Computed values

monoclinic Ag2CeCs2Se4 (C2/m, no. 12) by r2SCAN+rVV10 => 5p orbital population per Cs atom (occupied states) 6.0, VBM-referenced center of mass of the occupied Cs 5p partial DOS -8.62 eV, 4d orbital population per Ag atom (occupied states) 9.8, VBM-referenced center of mass of the occupied Ag 4d partial DOS -3.70 eV, 5d orbital population per Ce atom (occupied states) 2.1, 4f orbital population per Ce atom (occupied states) 1.1